Simulation summary

| Formula | Symmetry | Case | Functional | Workfunction [eV] |
|---|---|---|---|---|
| Co2SbSe | P-6m2 | (11-22) surface | r2SCAN+rVV10 | 4.7 |
| pseudobrookite-type trititanium pentaoxide | - | (023) facet | r2SCAN | 3.4 |
| La₃Ta₂N₆ | I4/mmm | (103) facet | r2SCAN | 2.9 |
| Ti₃GeN | Cmcm | (130) facet | r2SCAN | 4.0 |